DFT results

Fluorine at the oxygen position in Bi6 O20 P4 Sr1 (P1̄) (crystallographic site 2i, (x, y, z) = (0.32, 0.91, 0.9)) was studied in r2SCAN with HSE06 band edges (remark: further charges may be stable), where its ε(-/+) − Ev equals 3.79 eV and its Ec − ε(-/+) equals 1.15 eV. Within r2SCAN meta-GGA, the Co1 Mn1(111) surface (Pm3̄m) (terminated by a half layer of Co, with Mn beneath) is found to have a specific surface energy of 2.66 J/m². I2 O1 Ta1 (C2/m) was studied in r2SCAN+rVV10 with HSE06 band edges (remark: only lower bounds), where its p-type limit of EF − EV equals 0.16 eV and its EC − EF at the n-type dopability limit equals -0.89 eV. the Cu1 K2 O12 P4(010) surface (Cc) (terminated by 2 O, with 2 P beneath, from the bulk band edges) was studied in HSE06 hybrid DFT, where its EA equals 5.29 eV. Aluminum at the tin position in ordered Sn₀.₅Ge₀.₅O₂ (I4₁md) was studied in r2SCAN with HSE06 band edges (remark: further charges may be stable), where its ε(-/0) − Ev equals 0.93 eV and its Ec − ε(-/0) equals 2.13 eV. Within r2SCAN meta-GGA, the (111) surface of C15 LuFe2 (Fd-3m) (ending in half a plane of Fe over Lu) is found to have a workfunction of 3.03 eV. Within r2SCAN with HSE06 band edges, phosphorus at the silicon position in Ca1 Ge1 O5 Si1 (C2/c) (Δμ at the growth limit of lowest defect ΔHf) (remark: further charges may be stable) is found to have an E_form at the VBM (q = +1) of -2.72 eV and an E_form at the VBM (q = -1) of 8.68 eV. Carbon at the oxygen position complexed with carbon at the oxygen position in monoclinic hafnia (P2₁/c) was studied in HSE06 hybrid DFT (remark: a level of C_O–C_O may be missing), where its ε(2-/-) − Ev equals 4.26 eV, its Ec − ε(2-/-) equals 1.42 eV, its ε(4-/2-) − Ev equals 4.77 eV and its Ec − ε(4-/2-) equals 0.92 eV. Within r2SCAN meta-GGA, a dilute Si solute in TaW (Fd-3m) (remark: it replaces Ta; with a chemical potential of -0.03 eV for the replaced atom) is found to have an enthalpy of solution from the pure element of 0.03 eV. Within r2SCAN meta-GGA, the Al2 In1 Pd3 Y3(131) surface (Amm2) (Al-terminated, with Pd beneath and, on the other side, terminated by 2 Pd, with 2 Y beneath) is found to have a surface energy γ̄ (mean of top and bottom surfaces) of 1.22 J/m² and a half the trace of the mean surface stress tensor (tensile positive) of 1.2 N/m. the Mn1 Ni5(010) surface (Cmmm) (terminated by 2 Ni, with MnNi beneath) was studied in r2SCAN meta-GGA, where its average surface stress (fxx + fyy)/2 (positive in tension) equals 2.0 N/m. Within r2SCAN meta-GGA, the Eu1 Ga3 Pd1(101) surface (Cmcm) (Ga-terminated, with EuPdGa beneath) is found to have an outward relaxation of surface Ga atoms relative to the slab center of 0.01 Å. Within HSE06 hybrid DFT, the Ag2 Hg1 Si1 Te4(001) surface (I4̄2m) (terminated by a half layer of Ag, with 2 Te beneath, from the bulk band edges) is found to have an ionization energy of 4.97 eV. Oxygen in an interstitial position complexed with carbon at the silicon position in beta-silicon nitride (P6₃/m) was studied in r2SCAN meta-GGA (remark: C_Si–O_i(-4) can rearrange into a lower defect; some electrons of C_Si–O_i(-4) may be the host's own; C_Si–O_i(-4) may not be converged; C_Si–O_i can rearrange into a lower defect), where its metastable ε(4-/3-) − Ev equals 4.24 eV. the N1 Si1 Ti3(001) surface (Cmcm) (Ti-terminated, with N beneath) was studied in r2SCAN meta-GGA, where its workfunction equals 3.56 eV. Sulfur at the nitrogen position complexed with aluminum at the gallium position in gallium nitride (GaN) was studied in HSE06 hybrid DFT, where its binding energy for p-type limit, EF = Ev (positive if bound) equals -0.07 eV, its binding energy for EF = Ev + Eg/2 (positive if bound) equals -0.07 eV, its binding energy for n-type limit, EF = Ec (positive if bound) equals -0.07 eV and its binding energy for neutral pair from neutral constituents (positive if bound) equals -0.07 eV. Within r2SCAN with HSE06 band edges, O on F's site in ZnTiF6 (R-3) is found to have a N_unpaired (q = +2) of 1, a N_unpaired (q = +1) of 2, a N_unpaired (q = 0) of 1 and a N_unpaired (q = -1) of 0.00. Within HSE06 hybrid DFT, the ordered AlSb₀.₇₅As₀.₂₅(100) surface (P4̄3m) (terminated by a half layer of Sb, with 2 Al beneath, from the bulk band edges) is found to have an EA of 4.03 eV. An oxygen monovacancy in monoclinic tungsten(VI) oxide (P2₁/c) (reduced coordinates (0.22, 0.04, 0.51), position 4e) was studied in DD-RSH-CAM (remark: further charges may be stable), where its ε(+/2+) − Ev equals 3.23 eV and its Ec − ε(+/2+) equals 0.51 eV. A neutral gallium monovacancy in Ga3 Ge2 Mn1 Sc3 (P6̄2m) (μ_Ga at the Ga-rich limit) was studied in r2SCAN meta-GGA (remark: ends as Mn on Ga's site beside a vacancy of Mn), where its formation energy without structural relaxation equals 1.62 eV and its change in net magnetisation equals 0.7 Bohr magnetons. Zinc in an interstitial position in h-boron nitride was studied in DD-RSH-CAM, where its ε(+/2+) − Ev equals 3.14 eV, its Ec − ε(+/2+) equals 3.60 eV, its ε(0/+) − Ev equals 3.78 eV, its Ec − ε(0/+) equals 2.96 eV, its ε(-/0) − Ev equals 6.20 eV and its Ec − ε(-/0) equals 0.54 eV. Diffusion of interstitial hafnium in gallium phosphide (GaP) (q = 0, unpaired electrons: 2) was studied in r2SCAN meta-GGA, where its migration barrier in all three dimensions equals 1.22 eV. Within HSE06 hybrid DFT, strontium at the silver position in Ag1 Ga1 S3 Zn1 (Cm) is found to have an ε(0/+) − Ev of 1.90 eV and an Ec − ε(0/+) of 0.03 eV. The dilute limit of P doping in Ge3 V5 (I4/mcm) was studied in r2SCAN meta-GGA (remark: it replaces Ge; with a chemical potential of -0.61 eV for the replaced atom), where its enthalpy of solution from the pure element equals -1.74 eV. Within r2SCAN meta-GGA, the La1 Pt2 Si2(001) surface (P4/nmm) (Si-terminated, with 2 Pt beneath) is found to have a workfunction of 4.70 eV. A statistically disordered mixed crystal of LaVₓAs₁₋ₓO₄ (x = 0.75) (P2₁/c) was studied in HSE06 hybrid DFT, where its energy of the lowest conduction band near the k-point (0.33, 0.11, 0.2) above the valence-band top equals 5.36 eV and its energy gap to the conduction band edge at the Γ point equals 5.39 eV. Silicon at the aluminum position complexed with oxygen at the arsenic position in aluminum arsenide (AlAs) was studied in HSE06 hybrid DFT, where its ε(+/2+) − Ev equals 0.31 eV, its Ec − ε(+/2+) equals 1.78 eV, its ε(0/+) − Ev equals 0.68 eV and its Ec − ε(0/+) equals 1.41 eV. the As2 Dy1 K3 S8(111̄) surface (C2/c) (terminated by a half layer of K, with K and S beneath, from the bulk band edges) was studied in r2SCAN+rVV10 (remark: 4f levels left out), where its ionization energy equals 4.47 eV. Within r2SCAN+rVV10 with HSE06 band edges, C vacancy in C17H17NO4Zn (C2) (site 4c at 0.02 0.75 0.28, in equilibrium with the phases into which the crystal would decompose) is found to have a midgap formation energy of 0.76 eV. Within r2SCAN with HSE06 band edges, the oxygen self-interstitial in lithium niobate-type magnesium titanate (remark: further charges may be stable) is found to have a photoluminescence linewidth at 300 K for recombination of a valence-band hole with the defect in charge state -2 of 0.65 eV. Within r2SCAN+rVV10, Ag3 Cl8 Mg1 (C2/m) is found to have a monolayer thickness excluding van der Waals radii of 2.99 Å, an interlayer spacing in the crystal of 5.70 Å and a closest interlayer contact distance of 3.46 Å. Interstitial H in PbB4O7 (Pmn21) (in the growth that favours it most) was studied in r2SCAN with HSE06 band edges, where its midgap formation energy equals 1.30 eV.